Computed values

| Formula | Symmetry | Case | Functional | Ionization energy [eV] |
|---|---|---|---|---|
| Li2Mn2GeO5 | Pnma | (100) surface | DFT-r2SCAN | 4.25 |
| orthorhombic HfPb<sub>2</sub>O<sub>4</sub> | Pbam | (110) surface plane | r2SCAN+rVV10 | 5.15 |
| monoclinic TeSe<sub>2</sub> | C2 | (100) surface plane | r2SCAN+rVV10 | 5.29 |
| orthorhombic AgLiF<sub>4</sub> | Pbcm | (100) surface plane | DFT-r2SCAN | 9.29 |